Within rVV10, C10H18Br2N4S2Sn (P-1) (remark: doubtful: the cell's symmetry or starting geometry may have kept it from a lower structure) is found to have a calculated smallest valence-to-conduction band gap at the same k-point of 3.166 eV.